MgB (space group R-3m), (11-20) slab, 4.7 Å thick film
functional: GGA-PBEsol
surface formation energy: 1.71 J/m^2